Computed values

Compound; Space group; Theory; Result
SnPb₃SSe₃; #107; r2SCAN meta-GGA; "theoretical density 7.350 g/cc; average nearest-neighbor distance 2.927 Å; unit-cell parameter a 6.097 Å; c lattice constant 12.27 Å; mean distance d_avg of the 6 nearest atoms from the Pb site 3.061 Å"
Ta3IrNi3Si5; R3m; DFT (PBEsol); "theoretical density 9.715 g/cc; average nearest-neighbor distance 2.368 Å; unit-cell parameter a 3.901 Å; c lattice constant 40.92 Å; mean distance d_avg of the 10 nearest atoms from the Ta site 2.713 Å"